## amorphous SiO2 with 4.1 OH per nm², Si atom (in a molecule with no bond to the surface; bonded to F and 3 C) of intact adsorbed SiMe3F, coverage 0.69 per nm²
r2SCAN on r2SCAN+rVV10 geometries results
remark: one small patch, and a learned potential made the glass; the surface is metastable, as it has a lower form
ground-state q_Bader(Si): 2.91 e
Bader charge of Si with the core hole (hole charge included): 2.13 e
gain in QTAIM electron population of the adsorbate due to the core hole (exaggerates the charge transfer): 0.05

## a-Si3N4 carrying 4.3 F and 4.3 NH per square nanometre, surface Si atom (bonded to 3 N, and to O of the adsorbate; 1.7 Å below the adsorbate-free surface's top heavy atom) beside reacted O3 (split into O (on N) and O2 (on Si)), surface concentration Γ = 0.86 nm⁻²
r2SCAN on r2SCAN+rVV10 geometries results
remark: one small patch, and a learned potential made the glass; the surface is metastable, as it has a lower form; other products may be lower
ground-state q_Bader(Si): 3.08 e
Bader charge of Si with the core hole (hole charge included): 3.01 e

## 4H-SiC (P63mc), Cl on C's site next to Sc on Si's site, 4H polytype, charge +2, on the C site with 4 Si at 1.89 Å and the Si site with 4 C at 1.88 to 1.89 Å
DFT-r2SCAN results
Bader partial charge q on one silicon atom lying 4.5 Å from the defect center: 2.74 e